Calculated properties

r²SCAN predicts that Zn4TeSe2S (I-42m) has a lattice contribution to the thermal conductivity along a at 300 K (Boltzmann transport, r2SCAN functional) of 12.46 W m⁻¹ K⁻¹, a κph(300 K) parallel to b from the Peierls–Boltzmann equation at the r²SCAN level of 12.46 W m⁻¹ K⁻¹, a c-axis lattice thermal conductivity at 300 K from the Boltzmann transport equation with r2SCAN of 12.80 W m⁻¹ K⁻¹, a Λ50 at 300 K (phonon BTE, r2SCAN) of 180.3 nm, a mean κ_lat at 300 K with no phonon–isotope scattering (r2SCAN phonon BTE) of 13.13 W m⁻¹ K⁻¹ and a τ_4ph⁻¹/τ_tot⁻¹ for heat-carrying modes (r2SCAN-BTE, T = 300 K) of 14.1 %.
r²SCAN predicts that La3Pd4 (R-3) has a shear modulus of 17 GPa and a modulus of elasticity of 47 GPa.
r2SCAN+rVV10 predicts that In6Se3S2 (P21/m) has a net magnetic moment μ of 0.0 μB per atom.
HSE06 gives orthorhombic scandium tungstate a calculated band-gap energy of 5.8 eV.
the Boltzmann equation for a metal (on r2SCAN's electron-phonon coupling, with PBEsol's spin-orbit correction) gives Ta3Ga2 (P4/mbm) an electron λ_mfp (300 K, r2SCAN, any SOC correction applied) of 11.1 nm, a phonon-limited electrical resistivity at 300 K of 18.90 μΩ cm, a r2SCAN resistivity of a square wire of width 8 nm at 300 K, including any spin-orbit correction of 22.4 μΩ cm, an electron Drude lifetime τD at T = 300 K from r2SCAN, with spin–orbit correction if any of 19.4 fs, a maximum-to-minimum directional resistivity ratio from r2SCAN with any spin-orbit coupling correction of 2.56 and a minimum over directions of the phonon-limited resistivity ρ at 300 K (r2SCAN, with SOC correction if any) of 11.23 μΩ cm.
HSE06 predicts that CuMg2InS4 (Pmn21) has a calculated minimum direct band gap of 2.46 eV.
phonons alone in r2SCAN, at 300 K predicts that CaLaNi (Cmcm) has an electron λ_mfp (300 K, r2SCAN) of 3.3 nm.
r²SCAN predicts that RbK2Ho(PO4)2(0001) surface (P-3m1) (remark: may be polar) has an E_surf of 0.8 J m-2.
r²SCAN gives BaMg4Si3(113) surface (P4/mmm) an E_surf of 0.9 J m-2.
r²SCAN predicts that Ti6Sn2O (I4/mmm) (no spin) has an atomic volume of 16 A^3/atom.
r²SCAN gives TlFe2Se2 (Cmcm) (remark: the magnetic order is undecided) a net magnetic moment μ of 0.0 μB per atom.
G0W0 with spin-orbit coupling predicts that Ca4GeO6 (R-3c) has a calculated band-gap energy of 6.0 eV.
GGA-PBEsol gives RhBe(310) surface (Pm-3m) a work function φ of 4.6 eV.
r2SCAN+rVV10 gives KSn4Te5(201) surface (C2/m) a work function φ of 4.3 eV.
r²SCAN gives SrLaZnRuO6 (Pc) a maximum local moment m_max of 1.56 Bohr magnetons, a magnetisation μ0M of 0.00 T and an energy gain of the FM state over the most stable alternative spin configuration of -15 meV per magnetic atom.
vdW-DF-cx predicts that rhombohedral antimony telluride (R-3m) has a layer exfoliation energy of 25.3 meV/Å².